Simulation summary

compound & space group & case & method & remark & result \\
\hline
monoclinic La$_{12}$AgTa$_{3}$O$_{28}$ (lanthanum silver tantalum oxide) & P2/m & (100) surface plane & r2SCAN & may be polar & specific surface energy 1.2 J/m2 \\
monoclinic Al$_{2}$Ti$_{7}$O$_{15}$ (aluminum titanium oxide) & C2/m & - & r2SCAN & - & formation energy from the elements -3.3 eV atom⁻¹ \\
WRu2Os & Cmcm & - & r2SCAN & - & bulk modulus B$_{0}$ 354 GPa \\
rhombohedral Ni$_{8}$Zn$_{3}$Ga$_{3}$Sn$_{10}$ intermetallic & R3m & - & OFR2 & - & mass per unit volume 8.14 g/cm3; electronic density of states at the Fermi level N(E$_{F}$) 0.34 per eV per atom \\
hexagonal Zn$_{3}$Sc$_{2}$N$_{4}$ (zinc scandium nitride) & P6$_{3}$/mmc & Vac$_\text{N}^{0}$ defect, under nitrogen-rich conditions & r2SCAN & - & formation enthalpy 0.6 eV \\
trigonal Ba$_{2}$Mg$_{2}$Zn$_{2}$B$_{3}$As$_{4}$N$_{3}$ & P321 & Vac$_\text{As}^{0}$ defect & r2SCAN & - & vacancy-induced change in total magnetic moment 0.00 Bohr magnetons \\
monoclinic Pt$_{6}$B (platinum boride) & C2/c & C$_\text{i}$ defect & r2SCAN & - & interstitial carbon binding energy -1.40 eV; volume change on inserting one C atom 11.5 Å^3; C-induced change in net cell magnetic moment (one atom added) 0.00 Bohr magnetons \\
triclinic Bi$_{2}$O$_{2}$(SO$_{3}$) & P1 & - & r2SCAN & - & bulk modulus B$_{0}$ 49 GPa \\